Calculated properties

- Pt4TiSr2Ge3 (space group P-4m2, no. 115): DFT (r2SCAN) volume per atom 20 Å³/atom
- HoTbSi2O7 (space group C2, no. 5): DFT (r2SCAN) volume per atom 13 Å³/atom